DFT results

## hydroxylated low-cristobalite SiO2(101) with 4.9 non-geminal silanols per nm², etch step (*CH2)(*O)2SiF + H(g) → (*O)2SiF• + *CH3 (H• breaking the Si-C back bond, from the C side; CH2 in place of one of the site's O neighbours), surface unit cell of 1.63 nm²
ωB97M-V//r²SCAN+rVV10 results
remark: not checked against measurements; the product probably lies well above its usual form
energy change from the separated reactants to the product: 0.25 eV

## monoclinic HfO2 (space group #14), (N_O + Al_Hf) complex, charge +3, spin 1/2, on the O site with 3 Hf at a mean 2.08 Å, about C1 symmetry, nucleus: O with 1 Al at 1.85 Å and 3 Hf at 2.19 to 2.26 Å, 2.61 Å from the atom with the most spin
DFT-HSE06 results
isotropic hyperfine interaction with the oxygen-17 nucleus: -2.27 MHz
b(¹⁷O) in A∥ = a + 2b: -2.23 MHz
¹⁷O quadrupole coupling constant: 1.18 MHz
ηQ: 0.61
integrated spin magnetization in the atom's Voronoi volume: 0.012 electrons
PAW-sphere p spin population of the atom: 0.009 electrons